1. ordered Sn₀.₅Si₀.₅O₂ in C222₁, no. 20: HSE06 formation energy -2.12 eV per atom
2. TaB₂ in Pmmn, no. 59: PBEsol formation energy -0.33 eV per atom [lab value: TaB2 (AlB2 type, P6/mmm): formation enthalpy = -52 kcal/mol, or -0.752 eV/atom (298 K)]
3. ZrWSi in P-62m, no. 189: LDA formation energy -0.59 eV per atom
4. PtNi₃Si₂ in P4mm, no. 99: LDA formation energy -0.64 eV per atom
5. InGaSb2Se2Te4 in Pm: LDA (remark: doubtful: it includes the strain energy of another functional's geometry) formation energy -0.20 eV per atom
6. Pt6Zn2N in P4/mmm: LDA (remark: doubtful: it includes the strain energy of another functional's geometry) formation energy 0.03 eV per atom
7. Ti₄SnN₂O in P-6m2, no. 187: r2SCAN+rVV10 (remark: doubtful: it includes the strain energy of another functional's geometry) formation energy -1.80 eV per atom
8. ordered Hf₁.₅Ti₁.₅MoGa₂ in C2/m, no. 12: SevenNet-0 (machine-learned potential) formation energy -0.43 eV per atom
9. ordered TiMo₀.₅W₀.₅Ge₂Si₂ in C222, no. 21: WC (remark: doubtful: it includes the strain energy of another functional's geometry) formation energy -0.35 eV per atom
10. CsNaPH in P3m1, no. 156: PBEsol formation energy -0.35 eV per atom
11. Mg₂Cd₄Se₅Te in P3m1, no. 156: PET-OMat-S (machine-learned potential) formation energy -0.78 eV per atom
12. mazorite (Ba₃P₂O₈): r2SCAN+D3(BJ)-ATM formation energy -3.19 eV per atom [lab value: formation enthalpy = -998 kcal/mol (298 K)]
13. Tl2TeSeO6F2 in Pm: r2SCAN+D3(BJ) formation energy -1.14 eV per atom
14. Mg₂Sc₂Au₃Zn in P-4m2, no. 115: SG4 formation energy -0.63 eV per atom
15. SrCaAg2 in Amm2: SCAN (remark: doubtful: it includes the strain energy of another functional's geometry) formation energy -0.34 eV per atom
16. CaScNi2Al4 in Amm2: MS2 (remark: doubtful: it includes the strain energy of another functional's geometry) formation energy -0.50 eV per atom